We ran PBEsol on YMn2B2 (I4/mmm) and found that its lowest optical phonon at the zone centre (negative if imaginary) is 183.7 cm⁻¹.
We ran MACE-MPA-0 (machine-learned potential) on BaMgAu2 (R-3m) and found that its lowest optical phonon at the zone centre (negative if imaginary) is 59.48 cm⁻¹.
We ran PBEsol on BaScTe3 (C2/m) and found that its lowest optical phonon at the zone centre (negative if imaginary) is 34.77 cm⁻¹.
We ran PBEsol on Co8N (Fm-3m) and found that its lowest optical phonon at the zone centre (negative if imaginary) is 119.1 cm⁻¹.
When BaSrSi (Pnma) is calculated with BLYP, the lowest optical phonon at the zone centre (negative if imaginary) is 38.75 cm⁻¹.
We ran EAM (force field) on MgPdAu6 (I4/mmm) and found that its lowest optical phonon at the zone centre (negative if imaginary) is 56.81 cm⁻¹.
When Ca5Mg (P4/mmm) is calculated with MEAM (force field), the lowest optical phonon at the zone centre (negative if imaginary) is 53.19 cm⁻¹.
We ran SevenNet-l3i5 (machine-learned potential) on NbPt8 (I4/mmm) and found that its lowest optical phonon at the zone centre (negative if imaginary) is 81.72 cm⁻¹.
We ran PET-MAD-S 1.6 (machine-learned potential) on La4AgZn2Al (R-3m) and found that its lowest optical phonon at the zone centre (negative if imaginary) is 50.04 cm⁻¹.
We ran MACE-MPA-0 (machine-learned potential) on Pb2CdSe2Te (P-3m1) and found that its lowest optical phonon at the zone centre (negative if imaginary) is 33.47 cm⁻¹.
We ran PET-OMat-S (machine-learned potential) on HfNbSn (I4/mmm) and found that its lowest optical phonon at the zone centre (negative if imaginary) is 60.69 cm⁻¹.
When LiBaAlF6 (P312) is calculated with PBEsol, the lowest optical phonon at the zone centre (negative if imaginary) is 70.24 cm⁻¹, the mean electronic relative permittivity is 2.111, the long-wavelength refractive index (mean over directions) is 1.453 and the birefringence (extraordinary less ordinary index) is 0.020.
We ran PBEsol on Hf2ZrPd4Si4 (Immm) and found that its lowest optical phonon at the zone centre (negative if imaginary) is 89.21 cm⁻¹.
We ran rVV10 on ordered Ga0.5Al0.5Se0.5S0.5 (P3m1) and found that its lowest optical phonon at the zone centre (negative if imaginary) is 74.91 cm⁻¹.
When MgGa2Al2 (I4/mmm) is calculated with PET-OMat-S (machine-learned potential), the lowest optical phonon at the zone centre (negative if imaginary) is 26.25 cm⁻¹.
We ran PET-OMat-S (machine-learned potential) on ScHfAu4 (C2/m) and found that its lowest optical phonon at the zone centre (negative if imaginary) is 72.40 cm⁻¹.
When K2Li2SnTe4 (Fmm2) is calculated with PBEsol, the lowest optical phonon at the zone centre (negative if imaginary) is 42.22 cm⁻¹.
We ran PBEsol on La2AgSn2 (P4/mbm) and found that its lowest optical phonon at the zone centre (negative if imaginary) is 33.47 cm⁻¹.
When CrNi5 (P-62m) is calculated with r²SCAN (remark: doubtful), the lowest optical phonon at the zone centre (negative if imaginary) is 137.1 cm⁻¹.
When TiVFeCo (F-43m) is calculated with SevenNet-0 (machine-learned potential), the lowest optical phonon at the zone centre (negative if imaginary) is 63.68 cm⁻¹.
We ran r²SCAN on Co4PdAl5 (P4/mmm) and found that its lowest optical phonon at the zone centre (negative if imaginary) is 83.36 cm⁻¹.
We ran PBEsol on Zr6C2N (P42/mnm) and found that its lowest optical phonon at the zone centre (negative if imaginary) is 59.11 cm⁻¹.
We ran PBEsol on Sr2Pd2In3 (C2/m) and found that its lowest optical phonon at the zone centre (negative if imaginary) is 68.41 cm⁻¹.
When CaAgCuSi2 (I-4m2) is calculated with PET-OMat-S (machine-learned potential), the lowest optical phonon at the zone centre (negative if imaginary) is 106.3 cm⁻¹.